Computed values

According to r2SCAN, BaTi2HfO6 (P4/mmm) (under an applied pressure of 16 GPa) has a calculated band gap of 0.00 eV.
According to LDA, HfVNbS6 (P3m1) has a density of states within about 0.2 eV of the Fermi level of 0.454 states/eV per atom, a spin polarisation near the Fermi level of 18.14 % and a largest spin moment on one atom of 0.877 μB.